Computed values

formula; space group; case; functional; remark; isotropic ¹¹⁹Sn hyperfine coupling a [MHz]; axial ¹¹⁹Sn hyperfine coupling b (A∥ = a + 2b) [MHz]
rutile SnO2; P42/mnm; Bi on Sn's site, charge 0, spin 1/2, about D2h symmetry, nucleus: Sn with 6 O at 2.05 to 2.08 Å, 3.25 Å from the atom with the most spin, mean of 2 alike; HSE06; the isotropic part lacks core polarization; -143; 0.93